DFT results

When VGa2 (I41/amd) is calculated with DFT-r2SCAN, the enthalpy of formation is -0.17 eV atom⁻¹.